Computed values

Q: What does HSE06+D3(BJ) give for NbSnS2Se2 in C2/m?
A: The calculated band gap is 0.0 eV.

Task: estimate the PBEsol result for Co4Ir in #12 (-2.4% strain along the [100] axis, no transverse cell relaxation).
Answer: mean distance to the nearest neighbour 2.426 Å, shortest distance from Co to its first shell of neighbours 2.412 Å and longest distance from Co to its first shell of neighbours 2.587 Å